Computed values

At the HSE06 hybrid DFT level, Sr_Hf in monoclinic hafnium oxide [No. 14] (overall spin moment 0 μB when the defect charge is 0, 1 μB when it is -1, metastable arrangement when it is -1) (remark: one charge is never the lowest (negative U); one vibration describes it poorly; from an extrapolated curve; such values missed their lab check) shows a S_HR in charge state 0, from the geometry of charge state -1 of 36.
According to HISS, Br_O in α-quartz silica [No. 154] (net spin moment: 0 μB for charge +1, 1 μB for charge 0) (remark: one vibration describes it poorly; from an extrapolated curve; such values missed their lab check) has a S_HR in charge state 0, from the geometry of charge state +1 of 84.
According to HSE06 hybrid DFT, S on N's site in beta-Si3N4 [P63/m] (on the N site with 3 Si neighbours at a mean 1.73 Å, net spin 0 μB at charge +1 and 1 μB at charge 0) (remark: one charge is never the lowest (negative U); one vibration describes it poorly; such values missed their lab check) has a S_HR in charge state +1, from the geometry of charge state 0 of 57, an effective vibrational energy ħΩ of the charge +1 state along the +1/0 configuration coordinate of 45 meV, an effective vibrational energy ħΩ of the charge 0 state along the +1/0 configuration coordinate of 36 meV and an emission FWHM at 0 K for hole capture in charge state 0 of 0.60 eV.